Simulation summary

Crystal  Symmetry  Functional  Volume [Å^3/atom]
orthorhombic CsPbIBr2  Cmc2_1  PET-OMat-S (machine-learned potential)  43.6